Ca2MnO3 (P-3m1, trigonal) / rigid-ion Morse (force field) / minimum optical phonon frequency ω_min at the Γ point (imaginary modes negative) 133.7 cm^-1
ordered Ga0.5Al0.5BN2 (Pm, monoclinic), +1.5% biaxial strain in the (010) plane / PET-OMat-S (machine-learned potential) / V/N 9 A^3/atom
TaNbCo3Cu (R3m) / LDA / enthalpy of formation -0.2 eV/atom
Pt7Ni (Fm-3m, cubic), -1% biaxial strain in the (001) plane / PBEsol / minimum optical phonon frequency ω_min at the Γ point (imaginary modes negative) 80.25 cm^-1
Ba2SiS2Se2 (P21/m, monoclinic) / r²SCAN (remark: doubtful) / harmonic mean of the directional hole effective masses 1.139 mₑ
Si2Se3O (C2, monoclinic) / PBEsol / V/N 23 A^3/atom
CsYHgBr6 (P312, trigonal), at 1 GPa / PET-OMAD-S+D3(BJ) (machine-learned potential) / V/N 34 A^3/atom
Mg2Cd2Hg2TeS5 (C2, monoclinic), +3% uniaxial strain along [010] / HSE06 (remark: without LO-TO splitting) / maximum zone-center phonon frequency (no LO-TO splitting) 340 cm^-1